| compound | space group | theory | result | experimental value |
|---|---|---|---|---|
| Mn$_2$SiO$_4$ | Fd-3m | PBE | formation energy -1.88 eV/atom | Mn2SiO4 (Pnma): formation enthalpy -1730.5 kJ/mol, or -2.5622 eV/atom (298 K) |
| TiNbVMoC$_4$ | P3m1 | r2SCAN | shear modulus 194 GPa; Young's modulus 481 GPa | - |
| NbI$_2$Br$_2$ | Cm | r²SCAN+rVV10 | volume 32.8 Å³/atom | - |
| Cr$_2$Ta$_4$O$_{13}$ | C2/m | PBE | formation energy -2.61 eV/atom | - |